r2SCAN+rVV10 run on tetragonal VRuMo2O10 in P4 finished: density of states within about 0.4 eV of the Fermi level = 0.185 states/eV per atom, spin polarisation near the Fermi level = 48.92 %, largest spin moment on one atom = 0.688 μB
LDA run on rhombohedral In5Ga2P6As in R3m, neutral In monovacancy (site 1 of 5), 42-atom cell (remark: doubtful: the moment doesn't fit the electron count, so bands are partly filled on this k-mesh) finished: net spin moment of the cell = 0.559 μB, largest spin moment on one atom = 0.182 μB
rMS-RPBEl run on cubic ScMoCr4 in F-43m finished: density of states within about 0.4 eV of the Fermi level = 0.711 states/eV per atom
HSE run on (010) orthorhombic BaMnF4 surface in Cmc21, 22.6 Å film (remark: not the ground state) finished: largest spin moment on one atom = 4.428 μB